Computed values

r2SCAN+U predicts that an O6 V2 W1(110) slab [P4<sub>2</sub>/mnm] (outermost layer 3 O, subsurface V<sub>4</sub>W<sub>2</sub>O<sub>6</sub>) has an E − E<sub>VBM</sub> of occupied surface states of 0.41 eV and a tensile surface stress τ averaged over in-plane directions of 1.3 N/m.